DFT results

formula	space group	functional	sizes of the largest moments within atomic spheres (Fe) [μB]
AuFeO<sub>4</sub>	I4<sub>1</sub>md, #109	HSE06	3.94